DFT results

[HISS] an O vacancy with 2 La in place of 2 Hf beside it near the interface of amorphous HfO2 on amorphous In3GaZn2O8, 0.1 Å into the amorphous HfO2 from interface 1 (remark: one site in one model; a lower structure may be missing; a hybrid's energy for a metal is a doubtful reference; not checked against measurements): passivation reaction energy (negative if exothermic) exchanging atoms with double hcp La and hcp Hf (Fermi level at mid-gap of amorphous In3GaZn2O8) = 5.92 eV
[DFT (r2SCAN)] near-interfacial V_O defect (neighbor substitution: 2 Hf → 2 La) in the all-amorphous HfO₂/In₂O₃ heterostructure, at a depth of 0.0 Å in amorphous HfO₂ from interface 1 (remark: one site in one model; a lower structure may be missing; the defect moves or rebonds away from this site; not checked against measurements): passivation reaction energy (negative if exothermic) exchanging atoms with double hcp La and hcp Hf (Fermi level at mid-gap of amorphous In2O3) = 3.39 eV